Relaxed structures from a DFT study of a 6-layer stack of MoS2 in AbA BcB AbA CaC BcB CaC stacking; sites lettered from the bottom, anions in capitals

They can include metastable forms, forms that only their symmetry keeps from distorting, and reference structures, such as a clean host or a free molecule. Many lattices were held, and may come from another functional.

A free-standing sheet (6 Mo and 12 S atoms), relaxed in r2SCAN+rVV10:
18
Lattice="2.7463 -1.5856 0 2.7463 1.5856 0 0 0 49" pbc="T T F"
S 0 0 7.406
Mo 1.831 0 8.964
S 0 0 10.523
S 1.831 0 13.626
Mo 3.662 0 15.185
S 1.831 0 16.743
S 0 0 19.837
Mo 1.831 0 21.396
S 0 0 22.954
S 3.662 0 26.046
Mo 0 0 27.605
S 3.662 0 29.163
S 1.831 0 32.257
Mo 3.662 0 33.815
S 1.831 0 35.373
S 3.662 0 38.477
Mo 0 0 40.036
S 3.662 0 41.594

A free-standing sheet (6 Mo and 12 S atoms), relaxed in rev-vdW-DF2:
18
Lattice="2.7394 -1.5816 0 2.7394 1.5816 0 0 0 49" pbc="T T F"
S 0 0 7.531
Mo 1.826 0 9.102
S 0 0 10.674
S 1.826 0 13.69
Mo 3.653 0 15.262
S 1.826 0 16.833
S 0 0 19.848
Mo 1.826 0 21.421
S 0 0 22.992
S 3.653 0 26.007
Mo 0 0 27.579
S 3.653 0 29.15
S 1.826 0 32.166
Mo 3.653 0 33.738
S 1.826 0 35.31
S 3.653 0 38.327
Mo 0 0 39.899
S 3.653 0 41.47

A free-standing sheet (6 Mo and 12 S atoms), relaxed in optB86b-vdW:
18
Lattice="2.7376 -1.5805 0 2.7376 1.5805 0 0 0 49" pbc="T T F"
S 0 0 7.475
Mo 1.825 0 9.047
S 0 0 10.62
S 1.825 0 13.657
Mo 3.65 0 15.229
S 1.825 0 16.801
S 0 0 19.837
Mo 1.825 0 21.41
S 0 0 22.982
S 3.65 0 26.017
Mo 0 0 27.59
S 3.65 0 29.162
S 1.825 0 32.198
Mo 3.65 0 33.771
S 1.825 0 35.343
S 3.65 0 38.382
Mo 0 0 39.954
S 3.65 0 41.525

A free-standing sheet (6 Mo and 12 S atoms), relaxed in LDA:
18
Lattice="2.7023 -1.5602 0 2.7023 1.5602 0 0 0 49" pbc="T T F"
S 0 0 7.92
Mo 1.802 0 9.476
S 0 0 11.035
S 1.802 0 13.924
Mo 3.603 0 15.482
S 1.802 0 17.041
S 0 0 19.935
Mo 1.802 0 21.494
S 0 0 23.051
S 3.603 0 25.946
Mo 0 0 27.506
S 3.603 0 29.063
S 1.802 0 31.959
Mo 3.603 0 33.517
S 1.802 0 35.076
S 3.603 0 37.967
Mo 0 0 39.525
S 3.603 0 41.082
